DFT results

* GdPdIn<sub>2</sub> in #63: r2SCAN meta-GGA magnitude of e²qQ/h at the Pd site 63.2 MHz, max. NQR freq. (Pd) 18.9 MHz, electric field gradient (EFG) V<sub>zz</sub> at indium nuclei 7.67 ×10²¹ V/m², asymmetry parameter of the electric field gradient at In 0.11, magnitude of e²qQ/h at the In site 143 MHz, max. NQR freq. (In) 23.8 MHz